PBEsol on HSE06 geometries gives a sulfur substitutional on oxygen paired with a zirconium substitutional on silicon in alpha-quartz SiO₂ (charge -1, spin 1/2, about C1 symmetry, nucleus: Si with 4 O at 1.60 to 1.62 Å, 5.05 Å from the atom with the most spin) a spin-up minus spin-down electron count in the atom's Voronoi cell of 0.005 electrons.
PBEsol on HSE06 geometries predicts that an aluminum substitutional on hafnium paired with an yttrium substitutional on hafnium in ordered Hf₀.₅Zr₀.₅O₂ [Pc] (polar orthorhombic phase, Hf and Zr in alternate (001) planes, charge -1, spin 1/2, about C1 symmetry, nucleus: Hf with 7 O at 2.06 to 2.22 Å, 3.63 Å from the atom with the most spin) (remark: this charge is never the stable one) has a spin-up minus spin-down electron count in the atom's Voronoi cell of 0.000 electrons.
DD-PBE0 on HSE06 geometries gives an indium substitutional on hafnium paired with a lutetium substitutional on hafnium in monoclinic HfO₂ [P2₁/c] (charge -1, spin 1/2, about C1 symmetry, nucleus: Hf with 7 O at 2.05 to 2.21 Å, 2.1 Å from the atom with the most spin) (remark: this charge is never the stable one) a spin-up minus spin-down electron count in the atom's Voronoi cell of -0.015 electrons.
PBEsol on HSE06 geometries predicts that a magnesium substitutional on gallium paired with a phosphorus vacancy in zinc-blende GaP (charge +1, spin 1/2, about C3v symmetry, nucleus: Ga with 4 P at 2.36 to 2.39 Å, 3.67 Å from the atom with the most spin, mean of 3 alike) (remark: this charge is never the stable one) has a spin-up minus spin-down electron count in the atom's Voronoi cell of 0.006 electrons.